Sr2CrTaO6 (space group Fm-3m), (100) surface, ending in Sr2O2 over CrTaO4, from the bulk band edges by DFT-HSE06 -> electron affinity 0.5 eV